Computed values

At the PBEsol+DMFT level, a (11-20)-oriented RuCo3Cu surface in R3m (6.3 Å thick film) shows a theoretical band gap Eg of 0.00 eV.
According to r²SCAN, the (11-20) surface of KIBr2 in R-3m (7.9 Å film) has a theoretical band gap Eg of 2.10 eV.